Simulation summary

Crystal  Space group  Case  Method  Remark  Result
SiH₃-H Si-H oxidation by H₂O₂ with NH₃, aqueous  -  3 additional explicit water molecules, 1 M preassociated etchant, stepwise oxidation  B3LYP-D4/C-PCM  this method missed its lab check  free energy rise between the two structures that determine the ωB97M-V barrier (25 °C) 107.1 kJ mol⁻¹
alpha-quartz SiO₂  -  C–Cu complex (C_O–Cuᵢ), total magnetization (μB): 1 for q = 0, 0 for q = -1, metastable minimum for q = 0  DD-r²SCAN  -  configuration-coordinate difference ΔQ between the q = 0 and q = -1 equilibrium geometries 8.30 amu^½ Å; largest atom displacement on changing charge state, 0/-1 0.82 Å
clean m-ZrO₂(-111)  -  C atom (bonded to O and Co, and to O of the surface) of intact adsorbed dicobalt hexacarbonyl tert-butylacetylene, surface concentration Γ = 0.75 nm⁻²  r²SCAN on r²SCAN+rVV10 geometries  at best metastable, as a reacted form is lower  Q_Bader of C (ground state) 1.33 e
reaction Rh(EtCp)(cod)* → Rh(EtCp)* + cod* on Rh(111) precovered with 1.3 (EtCp) per nm²  -  1.57 nm² cell, cod: 1,5-cyclooctadiene  rev-vdW-DF2  this method missed its lab check on clean surfaces' barriers; any barrier to entering the layer is left out; DFT didn't follow the whole path  apparent activation energy relative to the gas-phase reactant 0.24 eV
amorphous HfO2 with 6.7 OH per nm², then modified (added HCl: 3.3 per nm²)  -  recoil ejection of HfCl(OH2) from the surface, kick along the outward normal to the group fragment of 1 Hf, 1 Cl, 1 O and 2 H as a whole, which has 5 Hf-O bonds to the surface and whose Hf lies 2.37 Å below the highest atom, 1.19 nm² cell at 0 K  r²SCAN+rVV10 on r²SCAN geometries  not checked against measurements; a learned potential made the glass  frozen-atom removal energy (to take neutral fragment of 1 Hf, 1 Cl, 1 O and 2 H far away with every atom frozen) 20.47 eV
TiSi₂  No. 70  randomly distributed substitutional V on Ti sites, c = 11.9/100 per lattice site, or 36% relative to Ti sites only  PBEsol  -  density ρ 4.38 g/cm3; ΔV/V0 vs. the defect-free crystal with equal site count (uncertainty ≥ 0.5 percentage points) -3.6 %
monolayer of MoS2, then modified (added F: 1.4 per nm²)  -  recoil ejection of F from the surface, kick along the outward normal to the F atom, which has 1 F-S bond to the surface and is outermost, 1.40 nm² cell at 0 K, one trajectory after a recoil of 2.715 eV  r²SCAN molecular dynamics  -  atomic-sphere magnetic moment of the F at t = 10.26 fs 0.00 μ_B; atomic-sphere magnetic moment of the F at t = 23.44 fs 0.00 μ_B; atomic-sphere magnetic moment of the F at t = 40.62 fs 0.49 μ_B; atomic-sphere magnetic moment of the F at t = 60.23 fs 0.63 μ_B; atomic-sphere magnetic moment of the F at t = 79.84 fs 0.66 μ_B
Zn(C2H5) adsorbed on Pt(111)  -  -  r²SCAN+rVV10//rev-vdW-DF2  the same calculation in rev-vdW-DF2 missed its lab check  reaction energy of formation from solid zinc, gaseous CH₄ and gaseous H₂ 0.21 eV
amorphous In-Ga-Zn-O (In:Ga:Zn = 2:3:1)  -  O atom (bonded to 1 In and 2 Ga at 1.85 to 2.10 Å), pristine, quenched model 8  r2SCAN  such values missed their lab check; a learned potential made the glass  ¹⁷O QCC (C_Q) 4.91 MHz; quadrupole asymmetry parameter η 0.43
AlP  No. 216  Zn_i at the 30° P-core Shockley partial, Burgers vector 1/6⟨112⟩, line along ⟨110⟩, glide plane (111), core structure: glide set, with its core atoms paired along the line, one defect per 15.5 Å of line  r2SCAN  this method missed its lab check in Si; the clean dislocation would itself be charged  Eb to the dislocation (Eb > 0 attractive), EF at midgap, q_core = 0, q_bulk = +2 2.15 eV
HCHO* decomposition to HCO* and H* on the (111) face of iridium carrying 3.1 acetylacetonate groups per square nanometer  -  1.61 nm² cell, acac: acetylacetonate  rev-vdW-DF2  this method missed its lab check on clean surfaces' barriers; the layer has a lower arrangement that the search missed; the layer rearranges into a higher form than its reference, and a lower one may exist; the search may have missed a lower arrangement of the layer; the saddle is mainly another motion than the bond's breaking; the clean surface's cell may differ in width; the clean surface's value is doubtful  coverage-induced shift of the transition-state energy from its clean-surface value, both relative to the gas phase 0.19 eV
amorphous indium-gallium oxide (1:5 In:Ga)  -  Ga atom (with a share of the trapped electrons; neighbours O at 1.84, 1.91 and 1.97 Å; nearest metal Ga at 2.43 Å; 1.39 Å from the defect) at an O vacancy with one H 2.9 Å away (charge -1; as H on metal; the missing O was bonded to 4 Ga; the metals nearest to the vacant site are Ga at 1.4 Å, Ga at 1.5 Å, Ga at 2.4 Å, Ga at 3.5 Å and Ga at 3.8 Å)  r²SCAN ΔSCF  not checked against measurements; a learned potential made the glass; metals trap two of the electrons, and in HSE06 such forms are almost never as stable as charge +1; without the cell's charged background, about 0.2 eV higher per unit of positive charge  Ga 2p BE shift vs. mean Ga BE of the defect-free film -0.66 eV